Relaxed structures from a DFT study of these cases:
- a P vacancy with added O near the interface of Al2O3 on In-terminated InP(001)
- a P vacancy near the interface of Al2O3 on In-terminated InP(001)

They can include metastable forms and reference structures, such as a clean host or a free molecule. Learned potentials proposed many of the starting structures, and made any amorphous part.

A periodic cell (Al58H2In56O99P47, charge +1), relaxed in r2SCAN:
262
Lattice="11.8136 0 0 0 11.8136 0 0.3338 0.4991 31.6408" pbc="T T T"
In 6.453 5.708 -0.001
In 0.503 0.139 0.064
O 7.904 10.859 0.095
In 8.987 3.052 0.152
In 2.754 3.305 0.208
In 11.504 6.293 0.16
In 6.071 0.035 0.418
In 8.923 9.231 0.899
In 2.934 9.084 0.999
P 4.524 4.737 1.549
P 7.421 1.766 1.707
P 10.299 4.638 1.701
P 1.556 1.707 1.819
P 1.364 7.394 1.845
P 7.324 7.479 1.766
P 10.653 10.769 1.862
P 4.564 10.626 2.038
In 5.906 3.264 3.145
In 8.976 0.293 3.207
In 11.837 3.186 3.189
In 3.074 6.055 3.219
In 8.857 6.083 3.252
In 0.054 9.095 3.314
In 2.988 0.319 3.383
In 5.987 8.975 3.371
P 1.567 4.596 4.706
P 7.399 4.622 4.747
P 10.378 7.561 4.726
P 7.52 10.549 4.698
P 4.56 1.758 4.753
P 10.389 1.755 4.757
P 4.439 7.558 4.792
P 1.57 10.539 4.796
In 6.018 0.204 6.181
In 11.864 0.227 6.198
In 3.031 3.158 6.236
In 8.904 3.184 6.232
In 0.092 6.101 6.173
In 5.963 6.101 6.238
In 8.946 9.065 6.214
In 3.021 9.073 6.274
P 1.558 1.661 7.708
P 7.47 1.668 7.715
P 4.507 4.621 7.732
P 10.42 4.645 7.693
P 1.538 7.572 7.711
P 7.454 7.593 7.7
P 10.419 10.54 7.7
P 4.536 10.55 7.701
In 3.031 0.174 9.183
In 8.949 0.193 9.181
In 6.006 3.149 9.189
In 11.892 3.152 9.16
In 3.024 6.098 9.174
In 8.947 6.122 9.164
In 5.984 9.062 9.184
In 11.881 9.058 9.175
P 4.521 1.66 10.648
P 10.448 1.656 10.667
P 1.535 4.643 10.658
P 7.503 4.636 10.677
P 4.521 7.547 10.664
P 10.42 7.579 10.678
P 1.549 10.501 10.689
P 7.479 10.52 10.668
In 6.022 0.21 12.119
In 3.032 3.148 12.071
In 9.021 3.173 12.132
In 2.994 8.957 12.128
In 8.934 9.037 12.145
In 6.012 6.099 12.156
In 11.885 6.107 12.158
In 11.891 11.984 12.172
P 4.505 10.468 13.495
P 1.573 1.714 13.593
P 7.513 1.726 13.573
P 4.507 4.582 13.589
P 10.514 4.599 13.714
P 1.543 7.504 13.737
P 7.524 7.53 13.677
P 10.38 10.505 13.658
In 3.086 11.991 14.914
In 5.979 9.072 15.003
In 8.969 0.291 15.085
In 5.991 3.13 15.056
In 2.945 5.849 15.136
In 11.838 9.02 15.142
In 0.257 3.194 15.222
In 8.938 5.965 15.166
O 1.871 4.316 16.236
P 4.646 1.473 16.444
P 1.457 10.716 16.417
P 4.55 7.442 16.465
P 7.264 10.768 16.454
P 10.476 1.703 16.655
P 7.418 4.543 16.666
P 10.444 7.428 16.717
In 3.003 2.99 17.526
In 2.958 9.02 17.483
In 8.796 9.143 17.559
In 6.331 6.427 17.988
In 0.334 0.459 18.187
In 8.87 3 18.18
O 1.403 7.944 18.412
In 6.028 0.375 18.468
O 1.414 2.205 18.635
O 7.274 8.133 18.611
In 11.833 6.431 18.666
O 7.784 1.417 19.124
O 4.342 3.378 19.078
H 9.642 4.141 19.24
O 2.675 10.139 19.303
O 8.602 10.265 19.362
O 3.372 6.062 19.639
O 4.25 0.709 19.721
O 0.612 4.734 19.825
Al 1.28 9.068 19.764
O 5.613 10.296 19.806
Al 7.109 9.328 19.932
Al 4.544 4.854 19.967
O 6.054 5.813 19.978
O 11.37 9.368 20.012
Al 1.043 3.03 20.144
O 11.536 11.827 20.111
Al 10.065 10.718 20.34
Al 3.947 10.874 20.321
Al 4.303 2.264 20.699
O 11.556 6.973 20.71
Al 7.914 1.446 20.941
O 11.363 2.545 20.953
O 6.191 2.204 21.066
Al 3.03 6.833 21.125
O 2.171 8.334 21.111
O 2.502 2.983 21.153
O 9.493 0.495 21.321
Al 0.368 5.518 21.418
O 7.098 8.259 21.387
O 4.671 4.021 21.544
Al 6.14 6.732 21.543
Al 10.881 8.415 21.565
O 9.492 9.617 21.632
O 8.472 3.093 21.662
Al 11.33 0.875 21.823
O 3.14 10.654 21.978
Al 10.193 3.291 22.112
Al 6.628 3.695 22.093
O 2.039 5.661 22.09
O 4.474 6.929 22.131
O 7.245 11.973 22.1
O 4.205 1.199 22.3
O 10.841 4.917 22.409
O 1.204 0.929 22.534
Al 2.992 4.088 22.56
O 6.842 5.452 22.553
Al 2.107 9.271 22.639
O 9.788 7.445 22.673
Al 8.384 8.606 22.703
O 0.286 9.1 22.699
Al 5.883 1.079 22.78
Al 8.896 11.528 22.999
Al 2.806 12.142 22.988
O 10.79 11.492 23.215
O 10.922 2.283 23.384
O 6.423 2.682 23.531
O 1.541 3.743 23.736
Al 10.159 6.061 23.672
O 4.081 4.75 23.845
O 2.825 8.113 23.791
O 8.462 10.014 23.877
Al 0.998 2.049 23.952
Al 3.754 6.568 23.981
O 7.532 7.723 24.031
Al 11.725 10.267 24.005
O 8.742 1.144 24.12
O 1.749 10.36 24.241
Al 7.129 6.033 24.258
O 8.845 5.21 24.443
O 6.067 0.44 24.549
O 2.736 1.248 24.527
O 11.659 6.375 24.585
Al 7.236 1.755 24.777
Al 1.112 5.11 24.869
O 5.258 6.846 24.855
Al 10.214 1.637 25.073
Al 2.354 8.991 25.262
Al 8.113 8.969 25.305
O 12.003 1.427 25.389
Al 4.959 4.539 25.372
O 6.698 4.752 25.407
O 2.554 5.952 25.377
O 10.938 9.579 25.415
O 6.304 9.574 25.583
O 9.394 7.595 25.746
O 10.143 3.323 25.942
Al 8.436 4.134 25.887
Al 11.313 7.781 25.878
Al 6.019 11.253 26.03
Al 3.635 1.389 26.055
O 4.553 2.952 26.112
Al 5.362 8.169 26.058
O 7.746 2.501 26.23
O 0.985 4.272 26.44
O 1.194 8.326 26.382
O 3.685 8.748 26.367
O 9.669 0.468 26.455
O 4.505 11.801 26.72
O 8.54 9.726 26.907
Al 10.212 10.529 26.892
Al 0.698 0.978 26.982
O 4.452 5.313 26.998
Al 2.574 5.076 27.142
Al 11.346 3.592 27.228
O 11.053 6.533 27.187
Al 9.286 6.643 27.231
O 6.529 7.448 27.235
O 12.014 11.177 27.233
O 2.338 1.435 27.297
O 8.607 5.044 27.429
O 6.881 12.086 27.381
Al 8.372 1.284 27.569
Al 2.559 8.079 27.753
Al 4.777 3.632 27.881
O 11.484 1.994 28.026
O 1.887 6.418 28.1
Al 5.522 6.315 28.257
Al 7.626 8.854 28.263
O 3.034 3.781 28.362
O 10.778 9.422 28.414
O 4.123 7.532 28.536
Al 5.351 12.148 28.524
O 4.85 2.056 28.601
O 6.127 4.614 28.629
Al 12.046 6.129 28.551
O 6.056 9.678 28.625
O 8.542 2.668 28.74
O 8.813 7.47 28.658
O 11.633 4.426 28.81
Al 0.377 10.365 28.766
Al 3.031 1.909 28.93
Al 7.857 4.246 28.902
O 1.968 9.519 28.851
O 9.189 12.108 29
O 3.655 11.934 29.327
Al 10.625 1.223 29.407
Al 5.143 8.543 29.569
Al 9.989 8.394 29.677
O 11.447 7.107 29.803
O 8.45 9.536 29.771
O 6.097 7.082 29.922
O 11.766 11.713 29.892
Al 2.994 10.494 29.97
Al 8.028 11.208 29.984
O 6.428 12.025 30.005
O 1.713 2.15 30.138
Al 0.543 3.493 30.165
O 8.108 4.823 30.608
O 10.888 2.482 30.717
O 4.143 9.362 30.712
H 4.277 3.007 30.847
O 1.265 4.738 31.185
O 10.366 8.441 31.43
O 2.096 10.832 31.435

A periodic cell (Al58H2In56O99P47, charge +1), relaxed in r2SCAN:
262
Lattice="11.8136 0 0 0 11.8136 0 0.3338 0.4991 31.6408" pbc="T T T"
In 0.498 0.152 0.06
In 8.957 3.071 0.136
O 7.889 10.874 0.114
In 2.74 3.329 0.223
In 11.497 6.299 0.155
In 6.054 0.044 0.441
In 8.907 9.236 0.901
In 2.912 9.08 0.969
P 4.51 4.754 1.552
P 7.409 1.78 1.706
P 10.277 4.644 1.688
P 1.541 1.714 1.815
P 1.35 7.398 1.84
P 7.301 7.485 1.756
P 10.643 10.776 1.853
P 4.535 10.616 2.027
In 5.887 3.268 3.144
In 8.961 0.294 3.2
In 11.804 3.183 3.181
In 3.051 6.061 3.225
In 8.832 6.081 3.24
In 0.036 9.095 3.306
In 2.966 0.311 3.377
In 5.961 8.971 3.366
P 4.543 1.747 4.739
P 1.538 4.589 4.692
P 7.383 4.619 4.742
P 10.357 7.553 4.709
P 7.505 10.539 4.684
P 10.371 1.747 4.759
P 4.423 7.555 4.797
P 1.552 10.531 4.791
In 6 0.187 6.168
In 11.845 0.21 6.199
In 3 3.141 6.213
In 8.878 3.173 6.232
In 5.946 6.09 6.239
In 11.871 6.086 6.164
In 8.925 9.046 6.204
In 2.999 9.068 6.277
P 1.542 1.646 7.7
P 7.442 1.65 7.706
P 4.476 4.598 7.705
P 10.393 4.63 7.696
P 1.512 7.55 7.693
P 7.446 7.572 7.7
P 4.524 10.541 7.7
P 10.404 10.511 7.692
In 2.992 6.067 9.15
In 3.029 0.176 9.184
In 8.928 0.165 9.16
In 5.952 3.118 9.171
In 11.868 3.127 9.151
In 8.919 6.094 9.186
In 5.964 9.032 9.178
In 11.859 9.019 9.174
P 10.429 1.623 10.645
P 1.525 4.605 10.649
P 4.499 7.494 10.633
P 7.45 10.507 10.646
P 4.484 1.667 10.689
P 7.422 4.603 10.662
P 10.423 7.527 10.693
P 1.569 10.459 10.651
In 6.009 0.196 12.12
In 8.927 3.11 12.07
In 3.009 3.175 12.136
In 2.998 8.905 12.109
In 8.911 9.014 12.104
In 11.906 11.931 12.109
In 5.911 6.027 12.181
In 11.92 6.06 12.183
P 4.515 10.424 13.47
P 1.558 1.668 13.611
P 7.492 1.681 13.61
P 10.408 4.546 13.631
P 7.46 7.495 13.586
P 10.396 10.472 13.575
P 1.61 7.452 13.728
P 4.412 4.588 13.758
In 3.06 11.886 14.916
In 11.543 2.755 15.003
In 11.784 8.902 15.042
In 6.019 9.055 14.984
In 9.034 0.239 15.068
In 5.979 3.112 15.123
In 8.844 5.957 15.082
In 2.954 5.952 15.418
P 1.374 10.62 16.331
P 4.923 1.109 16.364
P 7.657 10.411 16.389
P 10.522 7.212 16.568
P 4.629 7.612 16.565
P 7.439 4.524 16.684
P 10.507 1.425 16.831
O 11.295 6.05 17.263
In 2.915 9.101 17.58
In 9.151 8.926 17.871
In 1.562 5.666 17.991
In 6.409 6.459 17.974
In 3.469 1.92 18.093
In 8.972 2.979 18.142
O 1.42 7.783 18.284
In 6.615 11.8 18.264
In 0.835 11.716 18.582
O 7.404 8.089 18.742
O 1.512 1.906 18.776
O 7.82 1.429 19.159
O 4.431 3.352 19.163
O 2.65 10.473 19.151
H 9.593 4.042 19.344
O 8.454 10.387 19.416
O 3.283 6.006 19.594
O 0.758 4.617 19.739
O 5.603 10.354 19.747
O 4.121 0.845 19.815
Al 0.736 8.313 19.764
O 11.024 9.244 19.777
Al 4.545 4.852 19.968
O 5.989 5.885 19.964
Al 7.062 9.325 19.975
Al 1.106 2.92 20.175
Al 3.928 10.971 20.273
O 11.563 11.646 20.326
Al 9.955 10.774 20.382
O 11.691 7.094 20.755
Al 4.355 2.313 20.861
O 11.39 2.495 20.945
O 2.156 8.376 20.905
Al 7.896 1.475 20.969
Al 2.996 6.856 21.097
O 6.204 2.233 21.158
O 2.54 2.963 21.225
Al 0.371 5.506 21.23
O 9.476 0.537 21.347
Al 6.108 6.751 21.541
O 7.017 8.311 21.452
O 4.674 4.082 21.582
Al 10.743 8.419 21.582
O 8.474 3.118 21.699
O 9.421 9.657 21.667
Al 11.329 0.863 21.882
O 3.145 10.672 21.922
O 2.011 5.668 22.024
Al 10.216 3.291 22.066
O 4.436 6.943 22.081
O 7.243 11.991 22.144
Al 6.675 3.722 22.15
O 10.843 4.946 22.27
O 4.231 1.183 22.393
Al 2.061 9.303 22.469
O 1.207 0.936 22.572
Al 2.967 4.137 22.572
O 6.842 5.497 22.557
O 9.695 7.436 22.636
O 12.044 9.187 22.565
Al 8.311 8.654 22.748
Al 5.904 1.099 22.856
Al 2.799 12.111 23.027
Al 8.867 11.578 23.05
O 10.748 11.542 23.275
O 10.927 2.325 23.381
O 6.419 2.731 23.598
Al 10.161 6.035 23.583
O 1.534 3.781 23.747
O 2.747 8.123 23.659
O 4.055 4.792 23.859
O 8.437 10.055 23.916
Al 1.021 2.079 23.968
Al 3.721 6.609 23.975
Al 11.715 10.293 23.962
O 8.729 1.209 24.148
O 7.515 7.767 24.078
O 1.737 10.389 24.143
Al 7.129 6.078 24.263
O 8.849 5.238 24.415
O 11.619 6.396 24.54
O 6.088 0.476 24.607
O 2.728 1.25 24.561
Al 7.235 1.804 24.842
O 5.233 6.913 24.817
Al 1.09 5.157 24.856
Al 10.22 1.686 25.075
Al 2.324 9 25.152
Al 8.098 9.006 25.345
O 12.004 1.491 25.402
Al 4.967 4.541 25.355
O 6.7 4.806 25.411
O 2.519 6.031 25.35
O 10.934 9.606 25.375
O 6.301 9.618 25.61
O 9.379 7.648 25.773
Al 11.286 7.807 25.849
O 10.148 3.374 25.939
Al 8.449 4.184 25.886
Al 5.348 8.209 26.043
Al 3.635 1.407 26.079
O 4.564 2.965 26.111
Al 6.028 11.286 26.079
O 7.75 2.567 26.278
O 1.179 8.361 26.309
O 3.657 8.798 26.263
O 0.986 4.325 26.432
O 9.669 0.516 26.464
O 4.511 11.832 26.762
O 8.544 9.784 26.923
Al 10.219 10.571 26.874
Al 0.696 1.021 26.989
O 4.441 5.342 26.958
Al 2.569 5.126 27.127
Al 11.352 3.638 27.227
O 11.055 6.567 27.172
Al 9.288 6.685 27.244
O 6.543 7.481 27.203
O 12.009 11.214 27.207
O 2.337 1.469 27.318
O 8.612 5.086 27.43
O 6.886 12.142 27.412
Al 8.382 1.331 27.597
Al 2.55 8.141 27.674
Al 4.769 3.67 27.871
O 11.481 2.04 28.028
O 1.89 6.481 28.07
Al 5.527 6.351 28.212
O 3.03 3.833 28.35
Al 7.642 8.9 28.275
O 4.138 7.603 28.428
O 10.784 9.456 28.402
Al 12.056 6.178 28.538
O 4.844 2.107 28.615
O 6.126 4.652 28.592
O 6.073 9.711 28.629
Al 5.349 12.204 28.551
O 8.814 7.508 28.672
Al 0.379 10.406 28.744
O 8.559 2.715 28.769
O 11.644 4.474 28.806
O 1.975 9.57 28.794
Al 3.028 1.958 28.947
Al 7.851 4.286 28.896
O 9.188 12.154 29.022
Al 10.627 1.269 29.411
O 3.656 11.983 29.355
Al 5.129 8.571 29.532
Al 10.003 8.432 29.68
O 11.461 7.152 29.794
O 8.467 9.579 29.778
O 6.05 7.094 29.897
Al 2.986 10.524 29.947
O 11.775 11.754 29.87
Al 8.029 11.247 30.001
O 6.426 12.062 30.023
O 1.703 2.195 30.141
Al 0.534 3.536 30.171
O 8.081 4.86 30.603
O 10.884 2.522 30.719
O 4.118 9.369 30.676
H 4.249 3.042 30.836
O 1.257 4.779 31.191
O 10.359 8.451 31.435
O 2.069 10.83 31.408
In 6.752 6.234 31.626

A periodic cell (Al58H2In56O99P47, net moment 1 μB), relaxed in r2SCAN:
262
Lattice="11.8136 0 0 0 11.8136 0 0.3338 0.4991 31.6408" pbc="T T T"
In 0.494 0.146 0.056
In 8.976 3.058 0.144
O 7.884 10.859 0.092
In 2.742 3.309 0.216
In 11.504 6.286 0.152
In 6.057 0.043 0.418
In 8.908 9.228 0.881
In 2.917 9.089 0.983
P 4.508 4.746 1.55
P 7.408 1.774 1.703
P 10.284 4.643 1.696
P 1.536 1.712 1.818
P 1.352 7.401 1.839
P 7.305 7.482 1.758
P 10.634 10.772 1.849
P 4.544 10.63 2.03
In 5.889 3.268 3.147
In 8.96 0.294 3.205
In 11.813 3.189 3.195
In 3.055 6.063 3.225
In 8.838 6.088 3.249
In 11.847 9.1 3.308
In 2.968 0.319 3.385
In 5.967 8.98 3.37
P 4.538 1.762 4.749
P 1.542 4.604 4.704
P 7.379 4.629 4.744
P 10.356 7.568 4.72
P 7.499 10.555 4.695
P 10.365 1.757 4.761
P 4.419 7.566 4.795
P 1.546 10.541 4.793
In 5.994 0.208 6.188
In 11.84 0.225 6.208
In 3.004 3.161 6.238
In 8.877 3.187 6.241
In 5.942 6.104 6.246
In 11.877 6.108 6.181
In 8.922 9.067 6.219
In 2.992 9.077 6.284
P 1.533 1.664 7.707
P 7.438 1.675 7.72
P 4.478 4.624 7.728
P 10.391 4.652 7.695
P 1.504 7.58 7.718
P 7.431 7.597 7.702
P 10.393 10.54 7.705
P 4.505 10.56 7.702
In 3.004 0.183 9.203
In 8.923 0.198 9.191
In 5.965 3.152 9.206
In 11.861 3.151 9.166
In 2.991 6.097 9.18
In 8.92 6.127 9.185
In 5.951 9.064 9.188
In 11.847 9.06 9.205
P 4.483 1.669 10.674
P 10.417 1.666 10.667
P 1.512 4.631 10.657
P 7.456 4.644 10.679
P 4.481 7.553 10.656
P 10.393 7.572 10.704
P 1.517 10.519 10.701
P 7.441 10.527 10.658
In 5.998 0.212 12.14
In 2.983 3.147 12.118
In 8.974 3.175 12.139
In 2.96 8.961 12.141
In 11.86 0.194 12.203
In 5.962 6.109 12.168
In 11.87 6.078 12.184
In 8.888 9.049 12.156
P 4.476 10.472 13.497
P 7.494 1.714 13.586
P 4.47 4.588 13.618
P 10.327 10.532 13.64
P 1.522 1.741 13.662
P 10.463 4.585 13.71
P 1.525 7.498 13.732
P 7.455 7.551 13.67
In 3.037 11.96 14.941
In 5.944 9.1 15.048
In 5.986 3.137 15.07
In 11.711 8.958 15.101
In 8.989 0.34 15.154
In 2.984 5.918 15.189
In 8.926 6.027 15.151
In 11.867 3.1 15.316
P 4.64 1.442 16.426
P 1.417 10.594 16.355
O 1.868 4.487 16.516
P 4.549 7.489 16.546
P 7.272 10.764 16.475
P 7.462 4.517 16.647
P 10.449 7.393 16.7
P 10.576 1.483 16.814
In 3.03 2.93 17.571
In 2.861 8.974 17.606
In 8.842 9.132 17.58
In 0.574 5.704 17.881
In 6.384 6.397 17.961
In 8.951 2.913 18.135
O 1.363 7.652 18.326
In 6.05 0.348 18.443
O 7.295 8.108 18.61
In 0.998 11.767 18.588
O 1.526 2 18.731
O 7.77 1.401 19.131
O 4.388 3.34 19.098
O 2.646 10.368 19.191
H 9.589 4.059 19.27
O 8.556 10.263 19.395
O 3.418 6.025 19.608
O 4.316 0.713 19.739
O 0.697 4.626 19.779
Al 0.802 8.283 19.832
O 5.578 10.236 19.797
O 11.152 9.245 19.929
Al 7.084 9.305 19.913
Al 4.597 4.827 19.953
O 6.096 5.796 19.969
Al 1.09 2.924 20.168
Al 10.034 10.708 20.338
Al 3.951 10.876 20.292
O 11.61 11.681 20.264
Al 4.341 2.249 20.719
O 11.731 7.067 20.813
Al 7.927 1.435 20.935
O 11.393 2.483 20.956
O 2.217 8.334 20.952
O 6.212 2.192 21.101
Al 3.08 6.819 21.085
O 2.547 2.937 21.184
O 9.511 0.501 21.309
Al 0.418 5.496 21.299
O 7.1 8.26 21.393
O 4.705 4.023 21.547
Al 6.168 6.718 21.52
Al 10.79 8.429 21.612
O 8.489 3.084 21.671
O 9.466 9.694 21.722
Al 11.348 0.83 21.84
O 3.15 10.649 21.944
O 2.08 5.641 22.035
Al 10.222 3.272 22.073
Al 6.663 3.687 22.098
O 4.504 6.932 22.109
O 7.263 11.961 22.107
O 4.225 1.173 22.325
O 10.866 4.923 22.302
Al 3.019 4.084 22.544
O 6.871 5.452 22.549
Al 2.097 9.268 22.505
O 1.218 0.919 22.558
O 9.724 7.432 22.648
O 0.277 9.144 22.634
Al 8.333 8.633 22.73
Al 5.906 1.079 22.782
Al 8.905 11.507 22.991
Al 2.818 12.113 23.004
O 10.788 11.524 23.268
O 10.939 2.318 23.393
O 6.438 2.691 23.546
Al 10.183 6.024 23.589
O 1.558 3.754 23.725
O 2.793 8.103 23.695
O 4.09 4.758 23.835
Al 1.017 2.061 23.948
Al 3.754 6.575 23.939
O 8.433 10.025 23.92
Al 11.751 10.284 23.986
O 8.753 1.144 24.113
O 7.511 7.733 24.056
Al 7.169 6.03 24.241
O 1.767 10.371 24.191
O 8.877 5.21 24.418
O 2.749 1.25 24.536
O 11.647 6.374 24.545
O 6.082 0.447 24.561
Al 7.257 1.757 24.776
Al 1.117 5.122 24.84
O 5.236 6.845 24.851
Al 10.231 1.638 25.048
Al 2.35 8.977 25.18
O 2.551 5.976 25.349
Al 8.1 8.975 25.331
O 12.019 1.452 25.39
Al 4.976 4.576 25.358
O 6.721 4.777 25.406
O 10.947 9.584 25.387
O 6.297 9.585 25.607
O 9.385 7.617 25.759
Al 11.303 7.783 25.845
O 10.151 3.329 25.939
Al 8.457 4.14 25.876
Al 5.356 8.169 26.044
Al 6.027 11.268 26.038
Al 3.648 1.412 26.054
O 4.561 2.982 26.107
O 7.755 2.514 26.23
O 1.195 8.33 26.326
O 3.674 8.761 26.304
O 0.991 4.295 26.421
O 9.68 0.479 26.453
O 4.518 11.828 26.735
O 8.547 9.744 26.919
Al 10.222 10.538 26.869
Al 0.709 0.992 26.977
O 4.453 5.338 26.988
Al 2.576 5.1 27.117
Al 11.36 3.602 27.212
O 11.06 6.546 27.17
Al 9.293 6.656 27.231
O 6.537 7.463 27.227
O 12.019 11.189 27.215
O 2.347 1.454 27.298
O 8.619 5.054 27.421
O 6.889 12.101 27.39
Al 8.383 1.297 27.562
Al 2.558 8.109 27.699
Al 4.776 3.656 27.866
O 11.495 2.009 28.023
O 1.894 6.447 28.074
Al 5.524 6.333 28.24
O 3.033 3.809 28.35
Al 7.64 8.866 28.27
O 10.789 9.43 28.404
Al 12.057 6.148 28.531
O 4.131 7.574 28.485
Al 5.353 12.182 28.522
O 4.85 2.087 28.602
O 6.133 4.631 28.609
O 6.082 9.69 28.649
O 8.554 2.683 28.738
O 8.82 7.477 28.663
O 11.645 4.443 28.794
O 1.975 9.543 28.817
Al 0.381 10.383 28.75
Al 3.033 1.936 28.928
Al 7.86 4.258 28.889
O 9.187 12.124 29.005
O 3.66 11.959 29.332
Al 10.623 1.242 29.397
Al 5.138 8.556 29.557
Al 10.005 8.404 29.672
O 11.459 7.118 29.792
O 8.471 9.549 29.776
O 6.067 7.08 29.917
O 11.768 11.73 29.876
Al 2.993 10.51 29.951
Al 8.02 11.218 29.977
O 6.425 12.05 30.003
O 1.714 2.171 30.136
Al 0.541 3.51 30.155
O 8.098 4.832 30.6
O 10.887 2.498 30.709
O 4.13 9.368 30.696
H 4.265 3.016 30.85
O 1.258 4.754 31.182
O 10.369 8.437 31.428
O 2.083 10.837 31.414
In 6.769 6.208 31.634
